First-principles data

According to PBEsol+SOC, Ni incorporated on the Fe sublattice (12-fold site) in GaFe5P (P4/mmm, No. 123) (1 out of 20) has a DOS within ~0.4 eV of EF of 0.860 states/eV per atom, a cell spin magnetic moment of 38.37 Bohr magnetons, a highest spin magnetic moment among all atomic sites of 2.339 Bohr magnetons and a maximum magnitude of the site-projected orbital moment of 0.071 Bohr magnetons.